First-principles data

When Ca2Ni3Cu in #166 is calculated with r²SCAN, the N(EF) is 0.71 per eV per atom.

We ran r²SCAN on Mg4Ag2Ga3 in #12 and found that its N(EF) is 0.29 per eV per atom.

When LaPd2Au3 in #191 is calculated with r²SCAN, the N(EF) is 0.24 per eV per atom.

When LiRhPtGa in #216 is calculated with r²SCAN, the N(EF) is 0.27 per eV per atom.

We ran r²SCAN on LaGa6 in #125 and found that its N(EF) is 0.17 per eV per atom.

We ran r²SCAN on VIr5Al4 in #123 and found that its N(EF) is 0.21 per eV per atom.

We ran r²SCAN on LaY4Pd5 in #123 and found that its N(EF) is 0.62 per eV per atom.

We ran r2SCAN+rVV10 on La4Bi2N2S in #12 and found that its N(EF) is 0.22 per eV per atom.